First-principles data

Calculations on Ta/Cu(111) (single adatom, B step, triangular microfacet) with transition-state theory on RPBE with r2SCAN+rVV10's prefactor (remark: the same calculation in r2SCAN+rVV10 missed its lab check on barriers; the adatom is metastable, as it's lower once it enters or rearranges the surface; functionals disagree on its spin; the prefactor is assumed, and may be tenfold off; only a scale, as the barrier is under 3 kT) yield an exchange rate per path for step descent at 25 °C of 4.1e+11 s⁻¹, an exchange rate per path for step descent at 100 °C of 5.4e+11 s⁻¹, an exchange rate per path for step descent at 250 °C of 7.3e+11 s⁻¹ and an exchange rate per path for step descent at 400 °C of 8.6e+11 s⁻¹.